Simulation summary

A neutral vacancy on the vanadium sublattice (v_V) in nickel pyrovanadate (space group P21/c) (site 4e at 0.36 0.74 0.03, V-rich) was studied in r²SCAN+U, where its defect formation energy equals 10.26 eV.
Within r²SCAN+rVV10, a neutral vacancy on the Cd sublattice (V_Cd) in HgCdS2 (space group Pna21) (Cd-rich) is found to have a defect formation energy of 3.44 eV.
Within r2SCAN, a neutral vacancy on the Co sublattice (V_Co) in C15 NbCo2 (Co-rich) is found to have a defect formation energy of 2.20 eV.
A neutral vacancy on the Sn sublattice (V_Sn) in AuSnTe (space group P213) (Sn-rich) was studied in r²SCAN+rVV10, where its defect formation energy equals 1.36 eV.
A neutral Al vacancy in Ni15CuAl4 (space group P4/mmm) (site 2h at 0.5 0.5 0.2, Al-rich) was studied in r2SCAN, where its defect formation energy equals 3.52 eV.
A neutral Ca vacancy in Ca3Pd4As4 (space group Immm) (site 4j at 0.5 0 0.35, Ca-rich) was studied in r2SCAN, where its defect formation energy equals 3.72 eV.
Within r2SCAN, a neutral vacancy on the O sublattice (V_O) in Ag3NSeO3 (space group R3c) (O-rich) is found to have a defect formation energy of 1.02 eV.
A neutral Y vacancy in YCu2O4 (space group I41/a) (Y-rich) was studied in r2SCAN, where its defect formation energy equals 12.03 eV.
A neutral Si vacancy in Sc3RuSi3 (space group Pnma) (site 4c at 0.34 0.25 0.75, Si-rich) was studied in r2SCAN, where its defect formation energy equals 3.00 eV.
Within r2SCAN, a neutral vacancy on the Te sublattice (V_Te) in Pd3Te2 (space group Cmcm) (site 4a at 0 0 0, Te-rich) is found to have a defect formation energy of 1.55 eV.
A neutral vacancy on the Ti sublattice (V_Ti) in PX-phase lead titanate (Ti-rich) was studied in r2SCAN, where its defect formation energy equals 11.53 eV.
A neutral Zr vacancy in ZrSi2 (space group Pnma) (Zr-rich) was studied in r2SCAN, where its defect formation energy equals 4.82 eV.
Within r2SCAN, a neutral vacancy on the Ca sublattice (V_Ca) in Ca6Ir2Ag (space group Immm) (site 8m at 0.3 0 0.25, Ca-rich) is found to have a defect formation energy of 1.51 eV.
A neutral vacancy on the Sn sublattice (V_Sn) in full-Heusler Ni2HfSn (Sn-rich) was studied in r2SCAN (remark: ends as Ni on Sn's site beside a vacancy of Ni), where its defect formation energy equals 1.41 eV.
Within r2SCAN, a neutral vacancy on the Mo sublattice (V_Mo) in orthorhombic scandium molybdate (site 4c at 0 0.98 0.25, Mo-rich) is found to have a defect formation energy of 12.18 eV.
Within r2SCAN, a neutral vacancy on the Rh sublattice (V_Rh) in NbRh (space group P4/mmm) (Rh-rich) is found to have a defect formation energy of 3.09 eV.
A neutral vacancy on the O sublattice (v_O) in TaVO5 (space group Pnma) (site 4a at 0 0 0, O-rich) was studied in r2SCAN, where its defect formation energy equals 4.53 eV.
A neutral vacancy on the Mo sublattice (V_Mo) in molybdenum phosphide (space group P-6m2) (Mo-rich) was studied in r2SCAN, where its defect formation energy equals 2.44 eV.
A neutral vacancy on the Ga sublattice (V_Ga) in indium gallium zinc oxide (space group R3m) (Ga-rich) was studied in r2SCAN, where its defect formation energy equals 9.19 eV.
Within r2SCAN, a neutral vacancy on the S sublattice (V_S) in Ag2Ga2SeS3 (space group C2) (site 4c at 0.25 0.23 0.29, S-rich) is found to have a defect formation energy of 2.54 eV.
A neutral vacancy on the S sublattice (V_S) in wurtzite-stannite Cu2HgGeS4 (site 2a at 0 0.34 0.09, S-rich) was studied in r2SCAN, where its defect formation energy equals 1.59 eV.
Within r²SCAN+rVV10, a neutral vacancy on the Ga sublattice (V_Ga) in Ga2AlSb3 (space group I-4m2) (Ga-rich) is found to have a defect formation energy of 2.48 eV.
Within r2SCAN, a neutral vacancy on the N sublattice (V_N) in YTa3N6 (space group P21/m) (site 2e at 0.47 0.25 0.1, N-rich) is found to have a defect formation energy of 0.24 eV.
Within r2SCAN, a neutral Ge vacancy in SmCoGe (space group Pnma) (Ge-rich) is found to have a defect formation energy of 3.18 eV.